Simulation summary

Task: estimate the PBEsol+D3(BJ) result for the (110) face of Ga4SiO8 (C2/m, #12) (8.5 Å film) (remark: doubtful: it includes the strain energy of another functional's geometry).
Answer: surface energy 1.6 J/m²